Calculated properties

At the r²SCAN level, the (010) surface of NaO2 in Pnnm (13.9 Å film) shows a computed band gap of 0.00 eV. According to LDA, FeB4 in Pnnm has a density of states within about 0.2 eV of the Fermi level of 0.354 states/eV per atom. According to SCAN, TiSiC$_{2}$ in P6$_{3}$mc has a computed widest gap near the Fermi level of 1.449 eV and a computed gap between filled and empty levels of 1.449 eV. According to HSE06, the (100) facet of AgCuIn$_{2}$S$_{4}$ in I$\bar{4}$ (11.2 Å film) has an ionization potential of 5.68 eV. At the r²SCAN level, the (11-20) surface of delta-WN in P-6m2 (7.1 Å film) shows a work function of 4.56 eV. As measured, WN (phase not stated) has a work function of 5 eV. At the PBE+rVV10L level, the (010) facet of HZO (HfZrO$_{4}$) in Pc (10.1 Å film) shows an electron affinity of 3.65 eV. According to PBE+D3(BJ), a sheet of BiSbS3 in P21/m (1 layer) has an electron affinity of 5.12 eV. According to SCAN, a hafnium-for-titanium substitution (Hf$_\text{Ti}$) in Zr$_{3}$Ti$_{2}$Si$_{3}$ in P6$_{3}$/mcm (12.5% Hf) has a density of states within about 0.4 eV of the Fermi level of 0.537 states/eV per atom.